DFT results

We ran r²SCAN+SOC on BaScO6I (P312) and found that its computed minimum direct energy gap is 3.007 eV.

When LiBa4Bi3O12 (#229) (+2% uniaxial strain parallel to [111]) is calculated with r²SCAN, the energy relative to the unstrained structure is 2.529 meV per atom and the σ_uniaxial (tensile > 0) is 2.837 GPa.

When AgFe4MnSe8 (F-43m) is calculated with r²SCAN (remark: not the ground state), the atomic volume is 21 A^3/atom.

When SnPtSSe3 (#8) is calculated with PET-OMAD-S+D3(BJ) (machine-learned potential) (remark: doubtful: it relaxed to a cell whose proportions differ from the given one's by over 8%), the B_0 is 60 GPa.

When Be2BO3H (#167) (under biaxial strain of +3% in the (0001) plane, other dimensions fixed) is calculated with PBEsol, the CBM effective mass is 2.06 m₀.

When HfPd8 (I4/mmm) is calculated with GFN1-xTB (tight binding), the elastic modulus C44 is 43.39 GPa, the Poisson's ratio (Hill) is 0.378, the polycrystalline longitudinal sound velocity is 3.930 km s⁻¹, the polycrystalline transverse sound velocity is 1.743 km s⁻¹ and the Debye temperature from elastic constants is 229.3 K.

When HfCoC2 (P4/nmm) is calculated with MACE-MPA-0 (machine-learned potential), the formation energy per atom is -0.3 eV per atom.

We ran PBEsol on TiTaMn4 (P-3m1) and found that its volumetric mass density is 9.984 g/cc, its ⟨d_NN⟩ is 2.454 Å, its lattice constant a is 4.715 Å, its c is 7.752 Å and its average of the 16 shortest interatomic distances from the Ta site is 2.807 Å.